First-principles data

NbRhAl$_2$ intermetallic, (110)-oriented slab, ~8 Å thick, indexed on the ordered crystal's axes, outermost Al replaced by Ru
functional: vdW-DF3-opt1
density of states within about 0.2 eV of the Fermi level: 0.853 states/eV per atom